First-principles data

Pt₅NiTi [P4/mmm] by GGA-PBEsol → magnetic moment per atom 0.15 μ_B/atom
ZnAu₂Ti [P4/mmm], on the lattice of ScAu2Zn by HSE → magnetic moment per atom 0.32 μ_B/atom
Mn₂CaNAs [Cmcm] by GGA-PBEsol → magnetic moment per atom 0.00 μ_B/atom
FeK₂GeTe₄ [I4̄2m], -0.5% uniaxial strain along [001] by GGA-PBEsol → magnetic moment per atom 0.50 μ_B/atom
TiCr3Al2 [P4/mmm] by MS1 → magnetic moment per atom 1.23 μ_B/atom
SnVS₂Se₂ [Pm], at 6 GPa by rVV10 → magnetic moment per atom 0.12 μ_B/atom
manganese aluminum [P4/mmm] by GGA-PBEsol → magnetic moment per atom 0.92 μ_B/atom
Co3PtN [Pm-3m], +2% biaxial strain in the (001) plane by GGA-PBEsol → magnetic moment per atom 1.01 μ_B/atom
PdFe₃O [Pm3̄m] by HSE12 → magnetic moment per atom 2.09 μ_B/atom
Re₃WS₆Te₂ [P3m1] by HSE12s → magnetic moment per atom 0.08 μ_B/atom
MnRuNiAl [F-43m], +2.25% uniaxial strain along [001] by r2SCAN+SOC → magnetic moment per atom 1.02 μ_B/atom
RuTiSr₂O₆ [I4/m], at 20 GPa by GGA-PBEsol → magnetic moment per atom 0.17 μ_B/atom
Cu₅Cr [Cmmm] by r²SCAN (remark: not the ground state) → magnetic moment per atom 0.68 μ_B/atom
InNi₄Nd [F4̄3m] by AM05+U → magnetic moment per atom 0.50 μ_B/atom
Rh₄Cr [I4/m], +0.5% uniaxial strain along [100] by rev-vdW-DF2 → magnetic moment per atom 0.31 μ_B/atom
PdNi2Ga [P4/mmm] by GGA-PBEsol → magnetic moment per atom 0.18 μ_B/atom